Calculations on La2CuGaSe5 [Cmc21, no. 36] with r2SCAN+rVV10 yield a nearest-neighbour Cu–Se distance of 2.33 Å, a nearest-neighbour Ga–Se distance of 2.38 Å and a nearest-neighbour La–Se distance of 2.98 Å. Calculations on Y8GeSb4Se3 [R-3m, no. 166] with r2SCAN+rVV10 yield a nearest-neighbour Y–Ge distance of 2.90 Å, a nearest-neighbour Y–Se distance of 2.97 Å and a nearest-neighbour Y–Sb distance of 3.02 Å. Calculations on K3OsBr2F6 [C2/m] with DFT (r2SCAN) yield a nearest-neighbour Os–F distance of 1.89 Å, a nearest-neighbour K–F distance of 2.81 Å and a nearest-neighbour K–Br distance of 3.12 Å. Calculations on FePt2 [Cmcm, no. 63] with DFT (r2SCAN) yield a nearest-neighbour Fe–Pt distance of 2.62 Å. With DFT (r2SCAN), we obtain for Pd5InAs [P4/mmm] a nearest-neighbour Pd–As distance of 2.50 Å and a nearest-neighbour Pd–In distance of 2.84 Å. Calculations on Na2ScInI6 [R3] with r2SCAN+rVV10 yield a nearest-neighbour Sc–I distance of 2.89 Å, a nearest-neighbour Na–I distance of 3.13 Å and a nearest-neighbour In–I distance of 3.30 Å. With DFT (r2SCAN), we obtain for Na5PuS5 [C2/m] a nearest-neighbour Pu–S distance of 2.59 Å and a nearest-neighbour Na–S distance of 2.68 Å. Calculations on Pd2Au3Sn8 [P2/m, no. 10] with DFT (r2SCAN) yield a nearest-neighbour Pd–Sn distance of 2.68 Å and a nearest-neighbour Au–Sn distance of 2.74 Å.